Calculated properties

With r²SCAN+rVV10, we obtain for rhombohedral Hf4TiN5 in R-3m a ΔE_f of -2.0 eV/atom. Calculations on GeP3 in R-3m with r2SCAN yield a D_calc of 3.78 g cm⁻³, an energy of cohesion of 3.48 eV/atom and a Fermi-level density of states of 0.20 per eV per atom.